Simulation summary

- zincblende aluminum monophosphide (F-43m), F on the P site, neutral, F relaxed off the site, like an interstitial beside a vacancy, 1e20 defects/cm³: PBEsol (partly with r2SCAN force constants) + T-matrix and Boltzmann transport (remark: the same calculation in r2SCAN missed its lab check) relative reduction in κph (300 K) 58 %, additional thermal resistivity at 300 K 17 m K/kW
- hexagonal gallium mononitride, Cd on the Ga site, charge -1, no free-carrier scattering, 1e20 defects/cm³, averaged over directions: r2SCAN + T-matrix and Boltzmann transport (remark: this method missed its lab check on dopants that give free carriers; the defect's scattering is probably a little low) relative reduction in κph (300 K) 49 %, additional thermal resistivity at 300 K 4.1 m K/kW
- alpha-aluminum(III) oxide, Sb on the Al site, charge -2, Sb relaxed off the site, no free-carrier scattering, 1e20 defects/cm³, averaged over directions: HSE06 (partly with r2SCAN force constants) + T-matrix and Boltzmann transport (remark: the same calculation in r2SCAN missed its lab check on dopants that give free carriers; the defect's scattering is probably a little low; may not be converged in the phonon mesh; the change in the bonds probably reaches beyond the atoms calculated) relative reduction in κph (300 K) 40 %, additional thermal resistivity at 300 K 18 m K/kW
- diamond-cubic Ge (Fd-3m), interstitial Mg, charge +2, no free-carrier scattering, 1e20 defects/cm³: PBEsol (partly with r2SCAN force constants) + T-matrix and Boltzmann transport (remark: the same calculation in r2SCAN missed its lab check on dopants that give free carriers; the host's gap nearly or wholly closes in this functional) relative reduction in κph (300 K) 18 %, additional thermal resistivity at 300 K 4.3 m K/kW
- cubic gallium monophosphide, W on the Ga site, charge +1, 2 unpaired electrons, no free-carrier scattering, 1e20 defects/cm³: r2SCAN + T-matrix and Boltzmann transport (remark: this method missed its lab check on dopants that give free carriers; the defect's scattering is probably a little low; leaves out scattering by the defect's spin or reorientation) relative reduction in κph (300 K) 65 %, additional thermal resistivity at 300 K 18 m K/kW
- 4H-SiC (P63mc), interstitial F, 4H polytype, charge -1, no free-carrier scattering, 1e20 defects/cm³, averaged over directions: PBEsol (partly with r2SCAN force constants) + T-matrix and Boltzmann transport (remark: the same calculation in r2SCAN missed its lab check on dopants that give free carriers; the defect's scattering is probably a little low; from a small supercell, whose images affect the defect strongly) relative reduction in κph (300 K) 32 %, additional thermal resistivity at 300 K 1.1 m K/kW
- zincblende gallium monoarsenide, Mo interstitial defect, neutral, 1e20 defects/cm³: HSE06 (partly with r2SCAN force constants) + T-matrix and Boltzmann transport (remark: the same calculation in r2SCAN missed its lab check; from a small supercell, whose images affect the defect strongly) relative reduction in κph (300 K) 49 %, additional thermal resistivity at 300 K 21 m K/kW
- zincblende indium monophosphide (F-43m), H interstitial defect, charge -1, no free-carrier scattering, 1e20 defects/cm³: r2SCAN + T-matrix and Boltzmann transport (remark: this method missed its lab check on dopants that give free carriers; the defect's scattering is probably a little low; rough, as an atom is too loosely held to be harmonic) relative reduction in κph (300 K) 70 %, additional thermal resistivity at 300 K 36 m K/kW
- beta-gallium sesquioxide, Zn on the Ga site, tetrahedral Ga site, charge -1, no free-carrier scattering, 1e20 defects/cm³, averaged over directions: r2SCAN + T-matrix and Boltzmann transport (remark: this method missed its lab check on dopants that give free carriers; the defect's scattering is probably a little low; probably a little high, from the phonon mesh) relative reduction in κph (300 K) 5.3 %, additional thermal resistivity at 300 K 3.0 m K/kW
- rhombohedral IGZO (ZnInGaO4) (R3m), In vacancy, ordered model, charge -3, no free-carrier scattering, 1e20 defects/cm³, averaged over directions: PBEsol (partly with r2SCAN force constants) + T-matrix and Boltzmann transport (remark: the same calculation in r2SCAN missed its lab check on dopants that give free carriers; the defect's scattering is probably a little low; the real, disordered material conducts heat much less well; probably a little high, from the phonon mesh; a lower structure may have been missed; this charge state may not be the stable one) relative reduction in κph (300 K) 33 %, additional thermal resistivity at 300 K 21 m K/kW
- ZB indium monoarsenide, Y on the In site, neutral, 1e20 defects/cm³: PBEsol (partly with r2SCAN force constants) + T-matrix and Boltzmann transport (remark: the same calculation in r2SCAN missed its lab check; the host's gap nearly or wholly closes in this functional) relative reduction in κph (300 K) 46 %, additional thermal resistivity at 300 K 41 m K/kW
- w-aluminium nitride, Co on the Al site, neutral, 4 unpaired electrons, 1e20 defects/cm³, averaged over directions: r2SCAN + T-matrix and Boltzmann transport (remark: this method missed its lab check; leaves out scattering by the defect's spin or reorientation) relative reduction in κph (300 K) 49 %, additional thermal resistivity at 300 K 2.8 m K/kW
- periclase (magnesium monoxide), Cr on the Mg site, charge +1, 3 unpaired electrons, no free-carrier scattering, 1e20 defects/cm³: r2SCAN + T-matrix and Boltzmann transport (remark: this method missed its lab check on dopants that give free carriers; the defect's scattering is probably a little low; leaves out scattering by the defect's spin or reorientation) relative reduction in κph (300 K) 9.3 %, additional thermal resistivity at 300 K 1.9 m K/kW
- cubic diindium trioxide, C on the In site, C2-symmetric In site, charge +1, C relaxed off the site, like an interstitial beside a vacancy, no free-carrier scattering, 1e20 defects/cm³: HSE06 (partly with r2SCAN force constants) + T-matrix and Boltzmann transport (remark: the same calculation in r2SCAN missed its lab check on dopants that give free carriers; the defect's scattering is probably a little low; rough, as an atom is too loosely held to be harmonic) relative reduction in κph (300 K) 32 %, additional thermal resistivity at 300 K 37 m K/kW
- diamond (carbon), Si substitutional, neutral, 1e20 defects/cm³: r2SCAN + T-matrix and Boltzmann transport (remark: this method missed its lab check) relative reduction in κph (300 K) 60 %, additional thermal resistivity at 300 K 0.65 m K/kW
- β-trisilicon tetranitride (P6_3/m), H on the N site, 2c (on the threefold axis) N site, neutral, H relaxed off the site, 1e20 defects/cm³, averaged over directions: r2SCAN + T-matrix and Boltzmann transport (remark: this method missed its lab check; this method makes the pure crystal's conductivity far too high; a defect's relative effect may be much too large; rough, as an atom is too loosely held to be harmonic) relative reduction in κph (300 K) 63 %
- diamond cubic elemental silicon (Fd-3m), Na interstitial defect, charge +1, no free-carrier scattering, 1e20 defects/cm³: r2SCAN + T-matrix and Boltzmann transport (remark: this method missed its lab check on dopants that give free carriers) relative reduction in κph (300 K) 32 %, additional thermal resistivity at 300 K 2.8 m K/kW
- zincblende boron monoarsenide, P on the B site, charge +2, no free-carrier scattering, 1e20 defects/cm³: PBEsol (partly with r2SCAN force constants) + T-matrix and Boltzmann transport (remark: the same calculation in r2SCAN missed its lab check on dopants that give free carriers; from a small supercell, whose images affect the defect strongly) relative reduction in κph (300 K) 78 %, additional thermal resistivity at 300 K 2.9 m K/kW
- zinc-blende GeSi (F-43m), Cr on Ge's site, ordered model, neutral, 2 unpaired electrons, 1e20 defects/cm³: HSE06 (partly with r2SCAN force constants) + T-matrix and Boltzmann transport (remark: the same calculation in r2SCAN missed its lab check; leaves out scattering by the defect's spin or reorientation; from a small supercell, whose images affect the defect strongly; the real, disordered material conducts heat much less well) relative reduction in κph (300 K) 60 %, additional thermal resistivity at 300 K 11 m K/kW
- cubic aluminium arsenide, vanadium on the Al site, neutral, 2 unpaired electrons, 1e20 defects/cm³: r2SCAN + T-matrix and Boltzmann transport (remark: this method missed its lab check; leaves out scattering by the defect's spin or reorientation) relative reduction in κph (300 K) 43 %, additional thermal resistivity at 300 K 7.6 m K/kW
- rutile tin(IV) oxide (P4_2/mnm), Sn vacancy, charge -4, no free-carrier scattering, 1e20 defects/cm³, averaged over directions: r2SCAN + T-matrix and Boltzmann transport (remark: this method missed its lab check on dopants that give free carriers; the defect's scattering is probably a little low; the change in the bonds probably reaches beyond the atoms calculated; a lower structure may have been missed; this charge state may not be the stable one) relative reduction in κph (300 K) 48 %, additional thermal resistivity at 300 K 20 m K/kW
- cubic boron monophosphide, In on the B site, neutral, 1e20 defects/cm³: r2SCAN + T-matrix and Boltzmann transport (remark: this method missed its lab check) relative reduction in κph (300 K) 71 %, additional thermal resistivity at 300 K 5.3 m K/kW